Computed values

| formula | space group | system | theory | remark | result |
|---|---|---|---|---|---|
| C4 Ca1 N4 S4 Sr1 | C2 | - | PET-OMAD-S (machine-learned potential) | - | formation energy -0.45 eV/atom |
| Ag4 Nb1 | I4/m | (001)-plane biaxial strain: -3% | HISS | without LO-TO splitting | highest zone-center phonon frequency 196 cm-1 |
| L12 Ni3Co | Pm-3m | - | EAM (force field) | - | volume 11.0 Å³/atom |
| Hf1 Hg1 N2 | R$\bar{3}$m | - | SOGGA | - | hole mass (harmonic mean over directions) 0.459 m_e |
| Au1 Pd1 Ti4 | Cmmm | - | WC | - | density of states within about 0.2 eV of the Fermi level 0.619 states/eV per atom |
| Cd1 Pb3 S3 Se1 | Pmmm | - | PET-OMAD-S (machine-learned potential) | without LO-TO splitting | highest zone-center phonon frequency 200 cm-1 |
| Be2 Li3 Na1 S2 Te2 | Cm | - | PET-MAD-S 1.6 (machine-learned potential) | - | volume 19.5 Å³/atom |
| Ga4 Pd3 Y1 | P4/mmm | - | PET-OMat-S (machine-learned potential) | - | lowest optical phonon at the zone centre (negative if imaginary) 56.53 cm⁻¹ |